Re3TaTi [Fmm2, orthorhombic], -3.6% (001) biaxial strain, out-of-plane dimension fixed; DFT-r2SCAN; nearest-neighbor distance averaged over all atoms: 2.626 Å; shortest center-to-vertex distance in the Ta coordination polyhedron: 2.649 Å; longest Ta bond length in the first coordination shell: 2.711 Å
C5H6N2O5 [P-1, triclinic], +2.4% (001) biaxial strain, out-of-plane dimension fixed; r²SCAN+D3(BJ); nearest-neighbor distance averaged over all atoms: 1.110 Å; shortest center-to-vertex distance in the C coordination polyhedron: 1.079 Å; longest C bond length in the first coordination shell: 1.504 Å
Au4TeSeS6 [P1], on the lattice of Ag4TeSeS6; DFT-r2SCAN; nearest-neighbor distance averaged over all atoms: 2.289 Å; average nearest-neighbor distance at the 4-coordinate Au site: 2.708 Å
PtSn2S6 [C2/m, monoclinic], -1.5% (001) biaxial strain, out-of-plane dimension fixed; HSE06+D3; nearest-neighbor distance averaged over all atoms: 2.442 Å; shortest center-to-vertex distance in the Sn coordination polyhedron: 2.525 Å; longest Sn bond length in the first coordination shell: 2.550 Å
AlWO4 [C2/m, monoclinic], +2.4% (001) biaxial strain, out-of-plane dimension fixed; DFT-HSE06; nearest-neighbor distance averaged over all atoms: 1.929 Å; shortest center-to-vertex distance in the Al coordination polyhedron: 1.924 Å; longest Al bond length in the first coordination shell: 1.962 Å
Ru3Pt2NiAl2 [P4/mmm], +3.6% shear strain between [001] and [110]; DFT-r2SCAN; nearest-neighbor distance averaged over all atoms: 2.552 Å; shortest center-to-vertex distance in the Ru coordination polyhedron: 2.524 Å; longest Ru bond length in the first coordination shell: 2.790 Å
Sc3BP4 [R3m, rhombohedral], same cell size and shape as Al3BP4; DFT-r2SCAN; nearest-neighbor distance averaged over all atoms: 2.204 Å; average nearest-neighbor distance at the 4-coordinate Sc site: 2.354 Å
CsSe3 [P-1, triclinic], same cell size and shape as CsS3; DFT-PBEsol; nearest-neighbor distance averaged over all atoms: 2.636 Å; average distance from the Se site to the atoms in its nearest-neighbour shell: 2.373 Å
Fe4MnTi [F-43m, cubic], applied [001]–[110] shear of +2.25%; DFT-PBEsol; nearest-neighbor distance averaged over all atoms: 2.441 Å; shortest center-to-vertex distance in the Mn coordination polyhedron: 2.707 Å; longest Mn bond length in the first coordination shell: 2.884 Å
ZnV2CrN [P4/mmm, tetragonal], same cell size and shape as CrFe2ZnN; DFT-PBEsol; nearest-neighbor distance averaged over all atoms: 2.010 Å; average nearest-neighbor distance at the 2-coordinate V site: 1.850 Å
WRu3CoSi5 [P4mm], +2.4% biaxial strain in the (001) plane, other dimensions held; DFT-r2SCAN; nearest-neighbor distance averaged over all atoms: 2.542 Å; shortest center-to-vertex distance in the Ru coordination polyhedron: 2.547 Å; longest Ru bond length in the first coordination shell: 3.062 Å
Au3Ni4 [C2/m], on the lattice of Rh3Ni4; DFT-r2SCAN; nearest-neighbor distance averaged over all atoms: 2.478 Å; average nearest-neighbor distance at the 12-coordinate Au site: 2.579 Å
Cd5SSeTe3 [R3m], on the lattice of Hg5SSeTe3; DFT-r2SCAN; nearest-neighbor distance averaged over all atoms: 2.711 Å; average nearest-neighbor distance at the 4-coordinate Cd site: 2.766 Å
Co6WTa5 [Immm, orthorhombic], same cell size and shape as Ta5WMo6; DFT-r2SCAN; nearest-neighbor distance averaged over all atoms: 2.756 Å; average nearest-neighbor distance at the 8-coordinate Co site: 2.776 Å
Fe2YGe2 [I4/mmm, tetragonal], same cell size and shape as YPt2Ge2; DFT-r2SCAN; nearest-neighbor distance averaged over all atoms: 2.640 Å; average nearest-neighbor distance at the 4-coordinate Fe site: 2.480 Å
TiMnTe4 [C2/m], +1.6% biaxial strain in the (100) plane, other dimensions held; r²SCAN+rVV10; nearest-neighbor distance averaged over all atoms: 2.750 Å; shortest center-to-vertex distance in the Mn coordination polyhedron: 2.741 Å; longest Mn bond length in the first coordination shell: 2.761 Å
Al6Pt3Ni2Co [Pm, monoclinic], same cell size and shape as CoNi2Cu3Al6; DFT-r2SCAN; nearest-neighbor distance averaged over all atoms: 2.463 Å; average nearest-neighbor distance at the 14-coordinate Pt site: 2.705 Å
InBi [P-6m2], +2% uniaxial strain along [0001], other dimensions held; DFT-r2SCAN; nearest-neighbor distance averaged over all atoms: 3.401 Å; shortest center-to-vertex distance in the In coordination polyhedron: 3.401 Å
Ga4InHgS8 [P-42m, tetragonal], same cell size and shape as HgInGa4Se8; DFT-r2SCAN; nearest-neighbor distance averaged over all atoms: 2.401 Å; average nearest-neighbor distance at the 3-coordinate S site: 2.457 Å
Cr3Si [Pm-3n], +3% biaxial strain in the (001) plane, other dimensions held; DFT-r2SCAN; nearest-neighbor distance averaged over all atoms: 2.338 Å; shortest center-to-vertex distance in the Cr coordination polyhedron: 2.236 Å; longest Cr bond length in the first coordination shell: 2.808 Å
Zn2Mn2N [P4/mmm, tetragonal], same cell size and shape as Mn2Cu2N; DFT-PBEsol; nearest-neighbor distance averaged over all atoms: 2.059 Å; average nearest-neighbor distance at the 2-coordinate Zn site: 1.927 Å
PdGeS4 [P2/m, monoclinic], same cell size and shape as PdGeSe4; r²SCAN+D3(BJ); nearest-neighbor distance averaged over all atoms: 2.427 Å; average nearest-neighbor distance at the 3-coordinate S site: 2.443 Å
Cd2Pb3S3Se2 [R-3m], on the lattice of Mg2Pb3S3Se2; DFT-r2SCAN; nearest-neighbor distance averaged over all atoms: 2.835 Å; average nearest-neighbor distance at the 6-coordinate Cd site: 2.783 Å
IrRbSbO6 [P312, trigonal], applied [11-20]–[0001] shear of +5.4%; DFT-r2SCAN; nearest-neighbor distance averaged over all atoms: 2.051 Å; shortest center-to-vertex distance in the Sb coordination polyhedron: 2.004 Å; longest Sb bond length in the first coordination shell: 2.007 Å